crystal, space group, system, method, remark, net spin moment of the cell [μB], largest spin moment on one atom [μB]
triclinic ordered AlAs0.5Sb0.5, "P1, No. 1", "sulfur substitutional on arsenic (site 3 of 3), 1/6 substitution", DFT-PBE, doubtful, 0.264, 0.020
GaF3, R-3c, "Cd substituting for Ga, 1 in 8", DFT-PBE, -, 1, 0.161